Computed values

vdW-DF-cx gives the (11-20) surface of CdHgS2 (space group P3m1) (4.1 Å film) a calculated minimum direct energy gap of 1.856 eV.
DFT-PBEsol predicts that the (1 1 0) surface plane of chalcopyrite copper gallium selenide (4.0 Å film) has an E$_{vac}$ − E$_{VBM}$ of 5.61 eV.